Calculated properties

crystal  system  functional  remark  result
vitreous SiO₂  one CO molecule, at one cell's bottleneck, in a ring of 7 Si and 7 O atoms, centred 2.09 Å from the nearest atom of the undisturbed glass, closest contact C to O 2.57 Å  r²SCAN on r²SCAN+rVV10 geometries  not checked against measurements; a learned potential made the glass  activation energy for permeation, from the gas phase to the top of the easiest path through the glass 0.98 eV; overall diffusion barrier along the optimal minimum-energy path (MEP) through the glass, referenced to the lowest-energy site 1.05 eV
vitreous HfSiO₄  one triplet O2 molecule, at one cell's bottleneck, in a ring of 2 Hf, 6 Si and 8 O atoms, centred 1.45 Å from the nearest atom of the undisturbed glass, closest contact O to O 2.42 Å  r²SCAN on r²SCAN+rVV10 geometries  not checked against measurements; a learned potential made the glass; bonds of the glass change; the search can miss sites where the gas takes an electron or reacts  activation energy for permeation, from the gas phase to the top of the easiest path through the glass 1.04 eV; overall diffusion barrier along the optimal minimum-energy path (MEP) through the glass, referenced to the lowest-energy site 1.15 eV
vitreous Si₄O₅N₂  one HCl molecule, at one cell's bottleneck, in a ring of 7 Si, 3 N and 4 O atoms, centred 2.23 Å from the nearest atom of the undisturbed glass, closest contact H to O 1.62 Å  PBE0-D3(BJ) on r²SCAN+rVV10 geometries  not checked against measurements; a learned potential made the glass; for the intact gas, which may also react with the glass; the top is approximate, as no saddle converged  activation energy for permeation, from the gas phase to the top of the easiest path through the glass 1.24 eV; overall diffusion barrier along the optimal minimum-energy path (MEP) through the glass, referenced to the lowest-energy site 1.45 eV
porous organosilicate glass (SiCOH) with a CH3:Si ratio of 2:3 (Si₂₇C₁₈O₄₅H₅₄ model)  one HF molecule, at one cell's bottleneck, centred 2.25 Å from the nearest atom of the undisturbed glass, closest contact F to H 2.40 Å  PBE0-D3(BJ) on r²SCAN+rVV10 geometries  not checked against measurements; the glass is a bond-switching model; the top is approximate, as no saddle converged  activation energy for permeation, from the gas phase to the top of the easiest path through the glass -0.24 eV; overall diffusion barrier along the optimal minimum-energy path (MEP) through the glass, referenced to the lowest-energy site 0.21 eV
amorphous organosilica (SiCOH) with a quarter of its siloxane linkages replaced by Si-CH₂-Si (represented by Si₃₂C₁₆O₄₈H₃₂)  one CH4 molecule, at one cell's bottleneck, in a ring of 10 Si, 3 C and 7 O atoms, centred 1.65 Å from the nearest atom of the undisturbed glass, closest contact H to H 1.86 Å  PBE0-D3(BJ) on r²SCAN+rVV10 geometries  not checked against measurements; the glass is a bond-switching model  activation energy for permeation, from the gas phase to the top of the easiest path through the glass 1.22 eV; overall diffusion barrier along the optimal minimum-energy path (MEP) through the glass, referenced to the lowest-energy site 1.58 eV
organosilicate glass (SiCOH) with one methyl group to three Si (modelled as Si30C10O55H30)  one Ne atom, at one cell's bottleneck, in a ring of 11 Si and 11 O atoms, centred 1.74 Å from the nearest atom of the undisturbed glass, closest contact Ne to H 2.16 Å  rev-vdW-DF2 on r²SCAN+rVV10 geometries  not checked against measurements; the glass is a bond-switching model  activation energy for permeation, from the gas phase to the top of the easiest path through the glass 0.38 eV; overall diffusion barrier along the optimal minimum-energy path (MEP) through the glass, referenced to the lowest-energy site 0.47 eV
borophosphosilicate glass with three B and two P to 14 Si (modelled as Si28B6P4O75)  one Cl2 molecule, at one cell's bottleneck, in a ring of 5 Si, 1 B, 1 P and 7 O atoms, centred 2.19 Å from the nearest atom of the undisturbed glass, closest contact Cl to B 2.56 Å  r²SCAN+rVV10  not checked against measurements; the glass is a bond-switching model  activation energy for permeation, from the gas phase to the top of the easiest path through the glass 1.17 eV; overall diffusion barrier along the optimal minimum-energy path (MEP) through the glass, referenced to the lowest-energy site 1.61 eV; zero-point vibrational energy correction to the permeation barrier height 0.05 eV
vitreous Nb₂O₅  one He atom  r²SCAN on r²SCAN+rVV10 geometries  not checked against measurements; a learned potential made the glass  gas permeation barrier, taken as the maximum insertion energy along the easiest path through the glass with respect to the free gas (median of 5 supercells) 0.58 eV; activation energy for diffusion, from the most stable site to the top of the easiest path through the glass (median of 5 cells) 0.58 eV
organosilicate glass (SiCOH) with one methyl group to each Si (modelled as Si22C22O33H66)  one Ne atom, at one cell's bottleneck, centred 1.57 Å from the nearest atom of the undisturbed glass, closest contact Ne to H 2.44 Å  r²SCAN+rVV10  not checked against measurements; the glass is a bond-switching model; what the saddle joins is unconfirmed; the barrier is only a lower bound for its path; one of the path's saddles is unconfirmed, so the barrier may be too low  activation energy for permeation, from the gas phase to the top of the easiest path through the glass 0.13 eV; overall diffusion barrier along the optimal minimum-energy path (MEP) through the glass, referenced to the lowest-energy site 0.26 eV; zero-point vibrational energy correction to the permeation barrier height 0.01 eV
amorphous silicon oxycarbide with 9% C and no H (modelled as Si42C10O64)  one He atom  PBE0-D3(BJ) on r²SCAN+rVV10 geometries  not checked against measurements; the glass is a bond-switching model; in some cells the top is approximate, as no saddle converged  gas permeation barrier, taken as the maximum insertion energy along the easiest path through the glass with respect to the free gas (median of 5 supercells) 0.10 eV; activation energy for diffusion, from the most stable site to the top of the easiest path through the glass (median of 5 cells) 0.15 eV
non-crystalline SiBCN with 8 atom % H (represented by Si₂₈B₂₄N₅₄C₈H₁₀)  one triplet O2 molecule, at one cell's bottleneck, in a ring of 7 Si, 4 B and 11 N atoms, centred 1.86 Å from the nearest atom of the undisturbed glass, closest contact O to H 2.14 Å  r²SCAN+rVV10  not checked against measurements; the glass is a bond-switching model; the search can miss sites where the gas takes an electron or reacts; for the intact gas, which may also react with the glass  activation energy for permeation, from the gas phase to the top of the easiest path through the glass 0.72 eV; zero-point vibrational energy correction to the permeation barrier height 0.05 eV
vitreous Si₂N₂O  one triplet O2 molecule, at one cell's bottleneck, centred 1.54 Å from the nearest atom of the undisturbed glass, closest contact O to N 2.22 Å  rev-vdW-DF2 on r²SCAN+rVV10 geometries  not checked against measurements; a learned potential made the glass; the search can miss sites where the gas takes an electron or reacts; for the intact gas, which may also react with the glass; the gas reacts beyond the saddle  activation energy for permeation, from the gas phase to the top of the easiest path through the glass 3.23 eV; overall diffusion barrier along the optimal minimum-energy path (MEP) through the glass, referenced to the lowest-energy site 2.77 eV
non-crystalline SiOCN with 11 atom % H (represented by Si₄₀O₄₀N₁₈C₁₀H₁₄)  one CH4 molecule, at one cell's bottleneck, in a ring of 9 Si, 6 N and 3 O atoms, centred 1.74 Å from the nearest atom of the undisturbed glass, closest contact H to H 1.84 Å  rev-vdW-DF2 on r²SCAN+rVV10 geometries  not checked against measurements; the glass is a bond-switching model  activation energy for permeation, from the gas phase to the top of the easiest path through the glass 1.41 eV; overall diffusion barrier along the optimal minimum-energy path (MEP) through the glass, referenced to the lowest-energy site 1.78 eV
hydrogenated a-SiC containing 42 atom % H (Si₄₀C₄₄H₆₀ supercell)  one triplet O2 molecule, at one cell's bottleneck, centred 1.66 Å from the nearest atom of the undisturbed glass, closest contact O to H 1.99 Å  r²SCAN on r²SCAN+rVV10 geometries  not checked against measurements; the glass is a bond-switching model; the search can miss sites where the gas takes an electron or reacts  activation energy for permeation, from the gas phase to the top of the easiest path through the glass 1.05 eV; overall diffusion barrier along the optimal minimum-energy path (MEP) through the glass, referenced to the lowest-energy site 0.94 eV
phosphosilicate glass with one P to eight Si (modelled as Si32P4O74)  one Xe atom, at one cell's bottleneck, in a ring of 9 Si, 1 P and 10 O atoms, centred 2.21 Å from the nearest atom of the undisturbed glass, closest contact Xe to O 2.89 Å  r²SCAN+rVV10  not checked against measurements; the glass is a bond-switching model  activation energy for permeation, from the gas phase to the top of the easiest path through the glass 2.31 eV; overall diffusion barrier along the optimal minimum-energy path (MEP) through the glass, referenced to the lowest-energy site 2.03 eV; zero-point vibrational energy correction to the permeation barrier height 0.02 eV
a-SiCN:H (21 at.% H, Si₄₆N₃₂C₂₆H₂₈)  one He atom, at one cell's bottleneck, in a ring of 10 Si, 6 C and 4 N atoms, centred 1.73 Å from the nearest atom of the undisturbed glass, closest contact He to H 1.93 Å  PBE0-D3(BJ) on r²SCAN+rVV10 geometries  not checked against measurements; the glass is a bond-switching model  activation energy for permeation, from the gas phase to the top of the easiest path through the glass 0.17 eV; overall diffusion barrier along the optimal minimum-energy path (MEP) through the glass, referenced to the lowest-energy site 0.20 eV
amorphous SiO2 with one OH group to six Si (modelled as Si36O75H6)  one CO molecule, at one cell's bottleneck, in a ring of 7 Si and 7 O atoms, centred 2.08 Å from the nearest atom of the undisturbed glass, closest contact O to O 2.45 Å  r²SCAN on r²SCAN+rVV10 geometries  not checked against measurements; the glass is a bond-switching model  activation energy for permeation, from the gas phase to the top of the easiest path through the glass 1.24 eV; overall diffusion barrier along the optimal minimum-energy path (MEP) through the glass, referenced to the lowest-energy site 1.28 eV
amorphous SiOₓ with x = 1.75 (modelled as Si40O70)  one H2 molecule, at one cell's bottleneck, in a ring of 7 Si and 6 O atoms, centred 2.45 Å from the nearest atom of the undisturbed glass, closest contact H to O 2.58 Å  r²SCAN on r²SCAN+rVV10 geometries  not checked against measurements; the glass is a bond-switching model  activation energy for permeation, from the gas phase to the top of the easiest path through the glass 0.19 eV; overall diffusion barrier along the optimal minimum-energy path (MEP) through the glass, referenced to the lowest-energy site 0.23 eV
amorphous sp²-bonded BN  one Xe atom, at one cell's bottleneck, in a ring of 9 B and 9 N atoms, centred 1.52 Å from the nearest atom of the undisturbed glass, closest contact Xe to B 2.63 Å  r²SCAN on r²SCAN+rVV10 geometries  not checked against measurements; the glass is a bond-switching model; bonds of the glass change  activation energy for permeation, from the gas phase to the top of the easiest path through the glass 5.23 eV; overall diffusion barrier along the optimal minimum-energy path (MEP) through the glass, referenced to the lowest-energy site 4.89 eV
FSG (SiOF) with 7 at.% F (modeled as Si₃₆F₈O₆₈)  one H2O molecule  r²SCAN on r²SCAN+rVV10 geometries  not checked against measurements; the glass is a bond-switching model; in some cells one of the path's saddles is unconfirmed, so the barrier may be too low  gas permeation barrier, taken as the maximum insertion energy along the easiest path through the glass with respect to the free gas (median of 5 supercells) 0.11 eV; activation energy for diffusion, from the most stable site to the top of the easiest path through the glass (median of 5 cells) 0.44 eV
vitreous HfO₂  one He atom  r²SCAN+rVV10  not checked against measurements; a learned potential made the glass; in some cells the top is approximate, as no saddle converged  gas permeation barrier, taken as the maximum insertion energy along the easiest path through the glass with respect to the free gas (median of 5 supercells) 1.97 eV; gas permeation activation barrier with zero-point vibrational energy (free gas to the highest point on the easiest path through the amorphous matrix, median for 5 cells) 2.05 eV; activation energy for diffusion, from the most stable site to the top of the easiest path through the glass (median of 5 cells) 1.59 eV; diffusion barrier height ΔE‡ + ΔZPE (highest point of the easiest path through the glass minus the lowest site, median of 5 cells) 1.62 eV
a-C:H network whose H atomic fraction is 36% (represented by C₉₆H₅₄)  one HCl molecule, at one cell's bottleneck, centred 1.69 Å from the nearest atom of the undisturbed glass, closest contact H to H 2.07 Å  PBE0-D3(BJ) on r²SCAN+rVV10 geometries  not checked against measurements; the glass is a bond-switching model; for the intact gas, which may also react with the glass  activation energy for permeation, from the gas phase to the top of the easiest path through the glass 1.77 eV; overall diffusion barrier along the optimal minimum-energy path (MEP) through the glass, referenced to the lowest-energy site 2.34 eV
a-SiCN:H (39 at.% H, Si₃₆N₂₂C₂₈H₅₄)  one NO molecule, at one cell's bottleneck, in a ring of 13 Si, 10 C and 3 N atoms, centred 1.89 Å from the nearest atom of the undisturbed glass, closest contact N to H 2.14 Å  r²SCAN on r²SCAN+rVV10 geometries  not checked against measurements; the glass is a bond-switching model; the search can miss sites where the gas takes an electron or reacts  activation energy for permeation, from the gas phase to the top of the easiest path through the glass 0.48 eV; overall diffusion barrier along the optimal minimum-energy path (MEP) through the glass, referenced to the lowest-energy site 0.61 eV
vitreous HfAl₂O₅  one He atom, at one cell's bottleneck, in a ring of 2 Al, 3 Hf and 5 O atoms, centred 1.63 Å from the nearest atom of the undisturbed glass, closest contact He to O 1.99 Å  PBE0-D3(BJ) on r²SCAN+rVV10 geometries  not checked against measurements; a learned potential made the glass  activation energy for permeation, from the gas phase to the top of the easiest path through the glass 1.57 eV; overall diffusion barrier along the optimal minimum-energy path (MEP) through the glass, referenced to the lowest-energy site 1.29 eV